formula  space group  case  functional  remark  result
4H-SiC  P63mc  defect pair of a substitutional F impurity at the C site and a missing C atom, on the quasi-cubic site of C and the quasi-cubic site of C, net spin 0 μB at charge +1 and 1 μB at charge 0, in a metastable form at charge +1  HSE06 hybrid DFT  such energies were too low in their lab check  Eem for electron capture at q = +1 (vertical, if radiative) 0.59 eV; vertical photoionization energy for electron emission from charge state 0 1.74 eV; vertical emission energy for radiative hole capture at charge state 0 1.40 eV; vertical photoionization energy for hole emission from charge state +1 2.55 eV
wurtzite GaN  -  defect pair of a substitutional Ca impurity at the Ga site and a substitutional P impurity at the N site, net spin 1 μB at charge +2 and 0 μB at charge +1, in a metastable form at charge +2  HISS  it has rearranged away from the named sites; one charge is never the lowest (negative U); such values missed their lab check  Eem for electron capture at q = +2 (vertical, if radiative) 2.91 eV; vertical photoionization energy for hole emission from charge state +2 1.14 eV